Computed values

t-HfO$_{2}$ (001) slab in vacuum (P42/nmc, 2 cation layers), indexed in a 3.6 × 3.6 × 5.2 Å basis, double-sided H$_{2}$O adsorption, 2 per side per 25 Å² cell
functional: one-shot HSE06 on r²SCAN+rVV10 orbitals and geometries
remark: not checked against measurements; the film left that phase as it relaxed, and what it became depends on the search; sensitive to the arrangement of H; the k-mesh can miss a band edge
average ionization potential of the two surfaces: 6.42 eV
electron affinity E$_{vac}$ − E$_{C}$ (avg. of both sides): 0.71 eV
calculated bandgap (counting any surface states): 5.70 eV

monoclinic zirconia (space group P2$_{1}$/c, No. 14), point defect H$_{\mathrm{i}}$, charge -1, C1 symmetry, local vibrational mode: the 3rd highest of 3
functional: HSE06 at r²SCAN's lattice
wave number within the harmonic approximation: 970 1/cm

the reaction BHOC(CH3)(CHC(CH3)(O))* → BOC(CH3)(CHC(CH3)(O))* + H* on Ru(10-15)
functional: harmonic transition-state theory on r²SCAN+rVV10//rev-vdW-DF2
remark: the same calculation in rev-vdW-DF2 missed its lab check on barriers
log10 k$_{fwd}$ (s⁻¹) at 200 °C: 13.0
log10 k$_{fwd}$ (s⁻¹) at 300 °C: 13.1
log10 k$_{fwd}$ (s⁻¹) at 400 °C: 13.1
base-10 logarithm of the per-site reverse rate constant in s⁻¹ at 300 °C and unit coverages: 7.9

titanium trialuminide (space group I4/mmm, No. 139), germanium diffusing by the vacancy mechanism, substituting for Al, as a complex with a vacant Al site
functional: PBEsol on r²SCAN geometries
remark: not checked against measurements
solute–vacancy binding energy (positive = attractive): 0.13 eV

(111) surface of cubic bixbyite In$_{2}$O$_{3}$, initially clean, following adsorption of 3.4 HF nm⁻², removal of one surface atom as H2O(g), 1.78 nm² surface cell
functional: HSE06//r²SCAN+rVV10
remark: not checked against measurements; a rebuilt layer, which a real surface needn't reach; an upper bound
energy of removal at the most favourable site found, using surface ligands where any are needed: 1.13 eV

monoclinic HfO$_{2}$, space group P21/c, doped with calcium (9.38% of cation sites) and containing 4.69% compensating oxygen vacancies, zero stress, one Hf$_{29}$Ca$_{3}$O$_{61}$ special quasirandom structure (SQS)
functional: r²SCAN+rVV10
remark: not checked against measurements
calculated bandgap (counting any defect levels): 3.99 eV

amorphous In-Ga oxide (In:Ga = 1:5), O atom (bonded to 3 Ga; 3.21 Å from the defect) at interstitial H (charge -1; as a hydroxyl; nearest metals Ga at 2.3 Å, Ga at 2.4 Å, In at 2.6 Å, Ga at 2.8 Å and Ga at 3.0 Å)
functional: r2SCAN meta-GGA
remark: not checked against measurements; a learned potential made the glass; metals trap two of the electrons, and in HSE06 such forms are almost never as stable as charge +1; without the cell's charged background, about 0.2 eV higher per unit of positive charge; with the core hole its sign may differ
ΔE$_{B}$(O 1s, initial state) with respect to the pristine-film O average: -0.59 eV
initial-state O 1s core-level shift (CLS) from the same atom's binding energy in the pristine structure: -0.03 eV

monoclinic Hf$_{0.5}$Zr$_{0.5}$O$_{2}$, space group P21/c, doped with calcium (9.38% of cation sites) and containing 4.69% compensating oxygen vacancies, zero stress, one Zr$_{15}$Hf$_{14}$Ca$_{3}$O$_{61}$ special quasirandom structure (SQS)
functional: DFT-LDA
remark: not checked against measurements
mean electronic dielectric constant: 4.92

gaseous VCl3Br
functional: PBE0-D3(BJ)
d(V-Cl), centre to ligand: 2.124 Å
d(V-Br), centre to ligand: 2.272 Å
intrinsic atomic orbital partial charge on the central vanadium: 1.14 e
Bader partial charge on the V centre: 1.84 e

Al$_{2}$O$_{3}$(0001) (α phase, clean surface), ordered monolayer of the alcohol C18H38O (R-OH → RO* + H*, R = octadecyl, H* on a surface anion), 2.56 molecules/nm², 1 per cell
functional: r²SCAN+rVV10 on rev-vdW-DF2 geometries
remark: not checked against measurements
monolayer formation energy per molecule from the uncoated substrate and the vapor (negative values favorable): -3.22 eV

gaseous GaMe2I, name: iododimethylgallium
functional: binary-encounter-Bethe (BEB) theory on Hartree-Fock orbitals with an ωB97M-V threshold
remark: not checked against measurements
total electron impact ionisation cross-section at 70 eV: 14.1 Å²
total electron impact ionisation cross-section at 100 eV: 13.3 Å²
total electron impact ionisation cross-section at 200 eV: 10.3 Å²
total electron impact ionisation cross-section at 500 eV: 6.01 Å²
total electron impact ionisation cross-section at 1000 eV: 3.68 Å²

a-InGaO (In:Ga = 1:1), In atom (neighbours O at 2.08, 2.09, 2.10, 2.12 and 2.22 Å; nearest metal Ga at 2.88 Å; 2.6 Å from the defect) at an O vacancy (charge +1; the missing O was bonded to 3 In and 1 Ga; nearest metals Ga at 1.8 Å, In at 2.3 Å, In at 2.6 Å, In at 2.7 Å and Ga at 3.6 Å)
functional: HSE06 on r²SCAN geometries
remark: not checked against measurements; a learned potential made the glass; this method's Ga and In couplings were 30 to 70% too small in two measured radicals; the isotropic part lacks core polarization; this form is never the stable one in HSE06
isotropic hyperfine constant A$_{iso}$ of ¹¹⁵In: 67.3 MHz
¹¹⁵In hyperfine coupling tensor principal component (smallest in magnitude): 63.9 MHz
principal value of A(¹¹⁵In) with the second-largest magnitude: 64.9 MHz
¹¹⁵In HFCC (largest-magnitude principal component): 73.1 MHz